Computed values

formula & space group & case & theory & remark & calculated Eg [eV] & measured \\
\hline
Li2CdTe2 & P2_1/m & - & LDA & - & 0.6 & - \\
Si5Ge3Sn2 & Cm & - & HSE06@PBE & - & 0.6 & - \\
MnFe2Al4 & R-3m & - & PBEsol & not the ground state & 0.0 & - \\
aluminum arsenate & C2 & - & DD-r²SCANH & - & 5.7 & - \\
ordered CoSi0.5Ge0.5 & P2_1 & constrained to the Ru2SiGe lattice & HISS & - & 0.0 & - \\
In3Ga4P6As & Cm & -2.25% biaxial strain in (100), no Poisson relaxation & HSE06 & - & 2.0 & - \\
ZnHfF6 & P-31c & - & HSE06 & - & 8.7 & - \\
C7H6FN3O4S2 & P1 & +1.2% biaxial strain in the (001) plane & optB88-vdW & - & 3.5 & - \\
C2H8IN & C2/m & - & HSE06+D3 & - & 5.5 & - \\
Li3NiH6 & C2/m & - & vdW-DF2 & - & 0.0 & - \\
β-acetonitrile (C2H3N) & Cmc21 & - & evGW0@r²SCAN & - & 11.4 & - \\
Cu4CoSi2S7 & C2 & - & PBEsol+DMFT & not the ground state & 1.9 & - \\
V4Cr & R-3m & uniaxially strained by -3% along [0001] & BEEF-vdW & - & 0.0 & - \\
MgHg3S2Se2 & R3m & - & HSE06 & - & 0.0 & - \\
copper cadmium tin selenide & Amm2 & - & HSE06 & - & 0.0 & Cu2CdSnSe4 (stannite, I-42m): band gap = 0.94 eV (direct) \\
LiIn2BiSe2 & I-4m2 & - & r²SCAN & - & 0.0 & - \\